1. La_Hf + V_O complex at the (100)-plane 180° domain wall in Pca2₁ orthorhombic HfO2, defect complex of charge +1 at (0.5, 0, 0.5) and (0.25, -0.25, 0.25) in the paraelectric parent cell, 3-coordinated O site, one per 51 Å² of wall, tetragonal pattern unreversed, polar layers unshifted, oxygen staying within its cation tetrahedron as the wall advances: LDA on r2SCAN+rVV10 geometries (remark: not checked against measurements; depends on the cell's width) pristine-wall migration barrier for the same area of wall 0.316 eV
2. S in place of N at the 180° domain wall on (11-20) in wurtzite AlN, the armchair inversion boundary, charge +1, one defect per 107 Å² of wall, wall moving held flat: r2SCAN on r2SCAN+rVV10 geometries (remark: not checked against measurements) pristine-wall migration barrier for the same area of wall 2.048 eV
3. La_Zr + V_O complex at the (010)-plane 180° domain wall in Pca2₁ orthorhombic ZrO2, defect complex of charge +1 at (0, 0, 0) and (-0.25, -0.25, 0.25) in the paraelectric parent cell, 3-coordinated O site, one per 54 Å² of wall, tetragonal pattern unreversed, polar layers unshifted, oxygen staying within its cation tetrahedron as the wall advances: r2SCAN on r2SCAN+rVV10 geometries (remark: not checked against measurements) pristine-wall migration barrier for the same area of wall 0.056 eV
4. Y substituting for Hf at the 180° domain wall on (010) in ferroelectric orthorhombic (Pca2_1) Hf0.5Zr0.5O2, Pbca-type DW (tetragonal-mode reversal, no polar-layer shift), alternating (001) cation planes, charge state -1, defect site (0, 0, 0) of the nonpolar parent, 53 Å² of DW per defect, DW migration with O crossing the cation plane: r2SCAN on r2SCAN+rVV10 geometries (remark: not checked against measurements) pristine-wall migration barrier for the same area of wall 0.774 eV
5. Zn substituting for Al at the 180° domain wall on (11-20) in wurtzite AlN, armchair IDB, q = -1, 1 defect per 107 Å² of wall, rigid planar wall motion: r2SCAN+rVV10 (remark: not checked against measurements) pristine-wall migration barrier for the same area of wall 2.042 eV
6. Gd substituting for Zr at the 180° domain wall on (100) in ferroelectric orthorhombic (Pca2_1) ZrO2, with the tetragonal pattern reversed and the polar layers in register, charge -1, defect at (0, 0, 0) of the non-polar parent's cell, one defect per 51 Å² of wall, wall moving with oxygen crossing the cation plane: r2SCAN on r2SCAN+rVV10 geometries (remark: not checked against measurements) pristine-wall migration barrier for the same area of wall 0.071 eV
7. a proton bound to O at the 180° domain wall on (100) in tetragonal BaTiO3, with a and b clamped to SrTiO3, charge +1, defect at (0.5, 0.5, 0) of the non-polar parent's cell, one defect per 65 Å² of wall, wall moving held flat: HSE06 on r2SCAN+rVV10 geometries (remark: not checked against measurements; may not be converged with the cell's length) pristine-wall migration barrier for the same area of wall 0.413 eV
8. a vacancy of Al at the 180° domain wall on (21-30) in wurtzite AlN, an IDB* with a kink every 2½ cells, whose step moves those kinks, charge -3, one defect per 82 Å² of wall: r2SCAN on r2SCAN+rVV10 geometries (remark: not checked against measurements) pristine-wall migration barrier for the same area of wall 1.027 eV
9. Al substituting for Hf at the 180° domain wall on (010) in ferroelectric orthorhombic (Pca2_1) Hf0.5Zr0.5O2, with the tetragonal pattern kept and the polar layers in register, cations ordered in planes that alternate along c, at -2% biaxial strain across the polar axis, charge -1, defect at (0, 0, 0) of the non-polar parent's cell, one defect per 53 Å² of wall, wall moving with oxygen staying in its cation tetrahedron: r2SCAN+rVV10 (remark: not checked against measurements) pristine-wall migration barrier for the same area of wall 0.116 eV
10. B substituting for Hf at the 180° domain wall on (010) in ferroelectric orthorhombic (Pca2_1) Hf0.5Zr0.5O2, Pbca-type DW (tetragonal-mode reversal, no polar-layer shift), alternating (001) cation planes, charge state -1, defect site (0, 0, 0) of the nonpolar parent, 53 Å² of DW per defect, DW migration with O crossing the cation plane: PBEsol on r2SCAN+rVV10 geometries (remark: not checked against measurements) pristine-wall migration barrier for the same area of wall 0.729 eV
11. N substituting for O at the 180° domain wall on (010) in ferroelectric orthorhombic (Pca2_1) Hf0.5Zr0.5O2, DW with no tetragonal-mode reversal or polar-layer shift, alternating (001) cation planes, charge state -1, 4-coordinate O site at (0.25, 0.25, 0.25) of the nonpolar parent, 53 Å² of DW per defect, DW migration with O kept inside its cation tetrahedron: PBEsol on r2SCAN+rVV10 geometries (remark: not checked against measurements) pristine-wall migration barrier for the same area of wall 0.127 eV
12. V_O point defect at the 180° DW on (010) in o-ZrO2 (Pca2_1), defect of charge +2 at the 3-coordinated O site (0.25, 0.75, 0.25) in paraelectric parent coordinates, one per 54 Å² of Pbca-like wall, tetragonal pattern inverted, polar layers unshifted, oxygen traversing the cation plane as the wall advances: r2SCAN+rVV10 (remark: not checked against measurements) pristine-wall migration barrier for the same area of wall 0.656 eV
13. Li in place of Al at the 180° domain wall on (11-20) in wurtzite AlN, the armchair inversion boundary, charge -2, one defect per 107 Å² of wall, wall moving held flat: PBEsol on r2SCAN+rVV10 geometries (remark: not checked against measurements) pristine-wall migration barrier for the same area of wall 1.873 eV
14. vacancy of O at the head-to-tail 90° domain wall on (011) in polar orthorhombic (Pca21) HfO2, a twin that exchanges b and c, by the operation (a,c,b), charge 0, defect at (0.25, 0.75, 0.75) of the non-polar parent's cell, 3-fold O site, one defect per 74 Å² of wall, wall moving with oxygen staying in its cation tetrahedron: HSE06 on r2SCAN+rVV10 geometries (remark: not checked against measurements) pristine-wall migration barrier for the same area of wall 0.060 eV
15. Al substituting for Zn at the 180° domain wall on (21-30) in wurtzite ZnO, IDB* domain wall, kink-to-kink distance 2½ cells, step carried by the kinks already present, charge state q = +1, planar defect density of 1 per 89 Å² of wall: PBEsol on r2SCAN+rVV10 geometries (remark: not checked against measurements) pristine-wall migration barrier for the same area of wall 0.482 eV
16. Al in place of Hf paired with a vacancy of O at the 180° domain wall on (010) in polar orthorhombic (Pca21) HfO2, with the tetragonal pattern reversed and the polar layers in register, which is locally Pbca, charge +1, defect at (0, 0, 0) and (-0.25, -0.25, 0.25) of the non-polar parent's cell, 3-fold O site, one defect per 53 Å² of wall, wall moving with oxygen crossing the cation plane: LDA on r2SCAN+rVV10 geometries (remark: not checked against measurements) pristine-wall migration barrier for the same area of wall 0.840 eV
17. Y_Zr + V_O complex at the (100)-plane 180° domain wall in Pca2₁ orthorhombic ZrO2, with the tetragonal pattern reversed and the polar layers in register, charge +1, defect at (0, 0, 0) and (0.25, -0.25, -0.25) of the non-polar parent's cell, 3-fold O site, one defect per 51 Å² of wall, wall moving with oxygen crossing the cation plane: r2SCAN on r2SCAN+rVV10 geometries (remark: not checked against measurements) pristine-wall migration barrier for the same area of wall 0.071 eV
18. Sr substituting for Al at the 180° domain wall on (11-20) in wurtzite AlN, armchair IDB, q = -1, 1 defect per 107 Å² of wall, rigid planar wall motion: LDA on r2SCAN+rVV10 geometries (remark: not checked against measurements) pristine-wall migration barrier for the same area of wall 1.946 eV
19. N substituting for O at the 180° domain wall on (010) in ferroelectric orthorhombic (Pca2_1) HfO2, with the tetragonal pattern reversed and the polar layers in register, which is locally Pbca, at +1% biaxial strain across the polar axis, charge -1, defect at (0.25, 0.25, 0.25) of the non-polar parent's cell, 4-fold O site, one defect per 53 Å² of wall, wall moving with oxygen crossing the cation plane: LDA on r2SCAN+rVV10 geometries (remark: not checked against measurements) pristine-wall migration barrier for the same area of wall 0.855 eV
20. tetragonal PbTiO3 with Al replacing Ti at a head-to-tail 90° (101) domain wall, q = -1, defect at (x, y, z) = (0.5, 0.5, 0.5) in the nonpolar parent cell, 1 defect/89 Å² of DW: r2SCAN on r2SCAN+rVV10 geometries (remark: not checked against measurements; a lower bound) pristine-wall migration barrier for the same area of wall 0.047 eV
21. La_Hf + V_O complex at the (010)-plane 180° domain wall in Pca2₁ orthorhombic Hf0.5Zr0.5O2, sign change of the tetragonal order parameter at a locally Pbca wall, polar sheets in register, layer-by-layer cation order along c, charge +1 defect at (x, y, z) = (0, 0, 0) and (0.25, -0.25, -0.25) of the nonpolar parent cell, 3-fold O site, one such defect every 53 Å² of wall, O crosses the metal plane during wall migration: r2SCAN+rVV10 (remark: not checked against measurements) pristine-wall migration barrier for the same area of wall 0.743 eV
22. Sr_Hf + V_O complex at the (010)-plane 180° domain wall in Pca2₁ orthorhombic HfO2, defect complex of charge 0 at (0, 0, 0) and (0.25, -0.25, -0.25) in the paraelectric parent cell, 3-coordinated O site, one per 53 Å² of wall, tetragonal pattern unreversed, polar layers unshifted, oxygen staying within its cation tetrahedron as the wall advances: PBEsol on r2SCAN+rVV10 geometries (remark: not checked against measurements) pristine-wall migration barrier for the same area of wall 0.234 eV
23. Bi_Pb at the 180° (100) domain wall in tetragonal PbTiO3, strained to match SrTiO3 in a and b, defect carrying charge +1 at (0, 0, 0) in units of the non-polar parent's lattice vectors, sheet density of one defect per 65 Å² of wall, wall translated with a flat profile: r2SCAN on r2SCAN+rVV10 geometries (remark: not checked against measurements) pristine-wall migration barrier for the same area of wall 0.331 eV
24. a vacancy of O at the 180° domain wall on (010) in polar orthorhombic (Pca21) Hf0.5Zr0.5O2, with the tetragonal pattern kept and the polar layers in register, cations ordered in planes that alternate along c, charge +2, defect at (0.25, 0.75, 0.25) of the non-polar parent's cell, 3-fold O site, one defect per 53 Å² of wall, wall moving with oxygen staying in its cation tetrahedron: PBEsol on r2SCAN+rVV10 geometries (remark: not checked against measurements) pristine-wall migration barrier for the same area of wall 0.127 eV
25. Y_Hf–V_O defect pair at a 90° head-to-tail domain wall on the (011) plane of ferroelectric HfO2 (Pca21), a twin that exchanges b and c, by the operation (a,c,b), charge +1, defect at (0.5, 0, 0.5) and (0.25, -0.25, 0.75) of the non-polar parent's cell, 3-fold O site, one defect per 74 Å² of wall, wall moving with oxygen staying in its cation tetrahedron: PBEsol on r2SCAN+rVV10 geometries (remark: not checked against measurements) pristine-wall migration barrier for the same area of wall 0.079 eV
26. Sn_Ti at the 180° (100) domain wall in tetragonal BaTiO3, strained to match SrTiO3 in a and b, defect carrying charge 0 at (0.5, 0.5, 0.5) in units of the non-polar parent's lattice vectors, sheet density of one defect per 65 Å² of wall, wall translated with a flat profile: r2SCAN on r2SCAN+rVV10 geometries (remark: not checked against measurements) pristine-wall migration barrier for the same area of wall 0.312 eV
27. wurtzite AlN with a V_Al–O_N pair at the 180° (10-10) domain boundary, IDB* (zigzag) domain wall, total defect charge q = -2, defect at x, y, z = (0.333, 0.667, 0) and (0.333, 0.667, -0.5) in the non-polar parent phase cell, one per 93 Å² of wall area, no bowing or kinks during wall motion: LDA on r2SCAN+rVV10 geometries (remark: not checked against measurements) pristine-wall migration barrier for the same area of wall 2.976 eV
28. F substituting for N at the 180° domain wall on (10-10) in wurtzite GaN, zigzag IDB*, defect charge +2 e, 1 defect/99 Å² of domain wall, wall constrained to stay flat while moving: LDA on r2SCAN+rVV10 geometries (remark: not checked against measurements) pristine-wall migration barrier for the same area of wall 3.459 eV
29. Gd_Hf + V_O complex at the (010)-plane 180° domain wall in Pca2₁ orthorhombic Hf0.5Zr0.5O2, sign change of the tetragonal order parameter at a locally Pbca wall, polar sheets in register, layer-by-layer cation order along c, charge +1 defect at (x, y, z) = (0, 0, 0) and (0.25, -0.25, 0.25) of the nonpolar parent cell, 3-fold O site, one such defect every 53 Å² of wall, O crosses the metal plane during wall migration: r2SCAN on r2SCAN+rVV10 geometries (remark: not checked against measurements) pristine-wall migration barrier for the same area of wall 0.774 eV
30. C in place of N at the 180° domain wall on (21-30) in wurtzite AlN, an IDB* with a kink every 2½ cells, whose step moves those kinks, charge -1, one defect per 123 Å² of wall: r2SCAN on r2SCAN+rVV10 geometries (remark: not checked against measurements) pristine-wall migration barrier for the same area of wall 1.519 eV
31. proton forming a bond with one O atom in the 180° (11-20) domain wall of wurtzite-structured ZnO, armchair IDB, q = +1, 1 defect per 116 Å² of wall, rigid planar wall motion: PBEsol on r2SCAN+rVV10 geometries (remark: not checked against measurements) pristine-wall migration barrier for the same area of wall 0.956 eV
32. Mo in place of Nb at the 180° domain wall on (11-20) in R3c LiNbO3, the Y wall, charge +1, defect at (0, 0, 0) of the non-polar parent's rhombohedral cell, one defect per 82 Å² of wall: r2SCAN on r2SCAN+rVV10 geometries (remark: not checked against measurements) pristine-wall migration barrier for the same area of wall 0.214 eV